diamond cubic elemental silicon, nearest-neighbor S_Si–C_Si pair, charge +1, spin 1/2, about C3v symmetry, nucleus: S with 3 Si at 2.30 to 2.31 Å, part of the defect, 3.21 Å from the atom with the most spin by DD-PBE0 on HSE06 geometries (remark: sensitive to the k-mesh) => ³³S nuclear quadrupole coupling constant 23.6 MHz, Voronoi spin population of the atom 0.016 electrons
monoclinic HfO2 (P21/c), S on O's site, charge -1, spin 1/2, on the O site with 3 Hf at a mean 2.08 Å, about C1 symmetry, nucleus: S with 3 Hf at 2.37 to 2.52 Å and 2 O at 2.66 to 2.70 Å, part of the defect, 2.39 Å from the atom with the most spin by DD-PBE0 on HSE06 geometries => ³³S nuclear quadrupole coupling constant -6.98 MHz, Voronoi spin population of the atom 0.014 electrons
indium gallium zinc oxide (P2/m), S_O, Ga and Zn ordered in rows, charge +1, spin 1/2, on the O site with 2 Ga and 2 Zn at a mean 2.03 Å, about Cs symmetry, nucleus: S with 2 Ga at 2.25 Å and 2 Zn at 2.27 to 2.46 Å, part of the defect and with the most spin by hybrid DFT (HSE06) (remark: this charge is never the stable one) => ³³S nuclear quadrupole coupling constant -27.2 MHz, asymmetry parameter of the electric-field-gradient (EFG) tensor 0.28, Voronoi spin population of the atom 0.567 electrons, s-orbital spin population in the atom's PAW sphere 0.015 electrons, l = 1 component of the spin population in the atom's PAW sphere 0.389 electrons, N_d↑ − N_d↓ in the atom's PAW sphere -0.001 electrons
bixbyite indium sesquioxide, S_O, charge +1, spin 1/2, about C1 symmetry, nucleus: S with 4 In at 2.36 to 2.81 Å and 1 O at 2.38 Å, part of the defect and with the most spin by DD-PBE0 on HSE06 geometries (remark: this charge is never the stable one) => ³³S nuclear quadrupole coupling constant -25.3 MHz, Voronoi spin population of the atom 0.425 electrons